* SiO₂(101) (α-cristobalite, 4.9 single silanols/nm²), band of the symmetric C-H stretch of CH3 bonded to N (5 modes per cell) at the reacting site after the step La-O-H* + Hf(NMe2)4 → La-O-Hf(NMe2)3* + HNMe2 (earlier: LaCp3 binds at O-H and loses Cp as CpH, then H2O replaces the grafted group's Cp with OH, releasing CpH (twice)), A_cell = 1.6 nm²: rev-vdW-DF2 (remark: such values missed their lab check in r2SCAN+rVV10; other bonds also changed, which the equation doesn't show; the product may have lower forms) harmonic vibrational frequency (intensity-weighted average) 2851 1/cm